Simulation summary

formula	system	method	remark	energy barrier measured from the adsorbed state [eV]
α-cristobalite SiO2(101) with 4.9 single silanols per nm²	reaction O-Ni(iPr-amd)* + H2 → O-NiH* + HiPr-amd (co-reactant's ligand exchange; following O-H* + Ni(iPr-amd)2 → O-Ni(iPr-amd)* + HiPr-amd; the grafted Ni is bonded to one O and one OH of the surface; iPr-amd = N,N'-diisopropylacetamidinato), 1.63 nm² cell	rev-vdW-DF2//r²SCAN+rVV10	r2SCAN+rVV10 missed its lab check on barriers; a spin crossing wasn't calculated; the reference surface isn't in its lowest form; the reference surface relaxed to a lower form; the saddle may be that of another motion; the surface has already gained unpaired spins	0.37